First-principles data

## gas-phase reaction MoCl3F + HF → MoCl2F2 + HCl
transition-state theory with Eckart tunneling on PBE0-D3(BJ)//ωB97X-D3(BJ) results
remark: the same calculation in ωB97M-V missed its lab check on rates
log10 rate constant (cm3 molecule-1 s-1, 100 °C, high-P limit): -19.3
log10 rate constant (cm3 molecule-1 s-1, 200 °C, high-P limit): -18.0
log10 rate constant (cm3 molecule-1 s-1, 300 °C, high-P limit): -17.1
log10 rate constant (cm3 molecule-1 s-1, 400 °C, high-P limit): -16.4

## gas-phase protolysis W((CH3)3CN)2(N(CH3)2)2 + HCOOH → W((CH3)3CN)2(N(CH3)2)(HCOO) + HN(CH3)2
transition-state theory with Eckart tunneling on PBE0-D3(BJ)//ωB97X-D3(BJ) results
remark: the same calculation in ωB97M-V missed its lab check on rates; a lower saddle may exist; overstated, as the saddle lies below the reactants
log10 rate constant (cm3 molecule-1 s-1, 100 °C, high-P limit): -11.5
log10 rate constant (cm3 molecule-1 s-1, 200 °C, high-P limit): -12.4
log10 rate constant (cm3 molecule-1 s-1, 300 °C, high-P limit): -13.0
log10 rate constant (cm3 molecule-1 s-1, 400 °C, high-P limit): -13.3

## gas-phase protolysis Nb((CH3)3CN)(N(CH3)2)3 + CH3OH → Nb((CH3)3CN)(N(CH3)2)2(CH3O) + HN(CH3)2
transition-state theory with Eckart tunneling on r²SCAN-D4//ωB97X-D3(BJ) results
remark: the same calculation in ωB97M-V missed its lab check on rates; overstated, as the saddle lies below the reactants
log10 rate constant (cm3 molecule-1 s-1, 100 °C, high-P limit): -10.9
log10 rate constant (cm3 molecule-1 s-1, 200 °C, high-P limit): -11.8
log10 rate constant (cm3 molecule-1 s-1, 300 °C, high-P limit): -12.2
log10 rate constant (cm3 molecule-1 s-1, 400 °C, high-P limit): -12.6

## the gas-phase oxidative addition CuCl + HBr → CuHBrCl
transition-state theory with Eckart tunneling on ωB97M-V//ωB97X-D3(BJ) results
remark: this method missed its lab check on rates; needs a change of spin, so may be far slower; may be far slower at low pressure; a path in another spin may be far faster
log10 k_HPL (triplet pathway, T = 100 °C, k in cm³/molecule/s): -44.8
log10 k_HPL (triplet pathway, T = 200 °C, k in cm³/molecule/s): -37.7
log10 k_HPL (triplet pathway, T = 300 °C, k in cm³/molecule/s): -33.0
log10 k_HPL (triplet pathway, T = 400 °C, k in cm³/molecule/s): -29.6

## reaction of Sn(N(CH3)2)4 with Al(CH3)3 in the gas phase to give Sn(N(CH3)2)3(CH3) and Al(N(CH3)2)(CH3)2
transition-state theory with Eckart tunneling on PBE0-D3(BJ)//ωB97X-D3(BJ) results
remark: not checked against measurements; overstated, as the saddle lies below the reactants
log10 rate constant (cm3 molecule-1 s-1, 100 °C, high-P limit): -9.9
log10 rate constant (cm3 molecule-1 s-1, 200 °C, high-P limit): -10.9
log10 rate constant (cm3 molecule-1 s-1, 300 °C, high-P limit): -11.7
log10 rate constant (cm3 molecule-1 s-1, 400 °C, high-P limit): -12.2

## gas-phase ligand exchange Co(tmeda)Cl2 + SiH2I2 → Co(tmeda)ClI + SiH2ClI, tmeda: tetramethylethylenediamine
transition-state theory with Eckart tunneling on PBE0-D3(BJ)//ωB97X-D3(BJ) results
remark: not checked against measurements
log10 rate constant (cm3 molecule-1 s-1, 100 °C, high-P limit): -22.1
log10 rate constant (cm3 molecule-1 s-1, 200 °C, high-P limit): -20.9
log10 rate constant (cm3 molecule-1 s-1, 300 °C, high-P limit): -20.1
log10 rate constant (cm3 molecule-1 s-1, 400 °C, high-P limit): -19.5

## vapor-phase addition of CH3OH to the molybdenum complex Mo((CH3)3CN)2(N(CH3)2)2 to form Mo((CH3)3CNH)((CH3)3CN)(N(CH3)2)2(CH3O)
transition-state theory with Eckart tunneling on ωB97M-V//ωB97X-D3(BJ) results
remark: not checked against measurements; may be far slower at low pressure
log10 rate constant (cm3 molecule-1 s-1, 100 °C, high-P limit): -22.2
log10 rate constant (cm3 molecule-1 s-1, 200 °C, high-P limit): -20.9
log10 rate constant (cm3 molecule-1 s-1, 300 °C, high-P limit): -20.0
log10 rate constant (cm3 molecule-1 s-1, 400 °C, high-P limit): -19.3

## the gas-phase silylation W(CH3)6 + Si2H6 → W(SiH3)(CH3)5 + SiH3CH3
transition-state theory with Eckart tunneling on PBE0-D3(BJ)//ωB97X-D3(BJ) results
remark: not checked against measurements; part of the path wasn't followed, so the barrier may be higher
log10 rate constant (cm3 molecule-1 s-1, 100 °C, high-P limit): -34.6
log10 rate constant (cm3 molecule-1 s-1, 200 °C, high-P limit): -30.9
log10 rate constant (cm3 molecule-1 s-1, 300 °C, high-P limit): -28.5
log10 rate constant (cm3 molecule-1 s-1, 400 °C, high-P limit): -26.8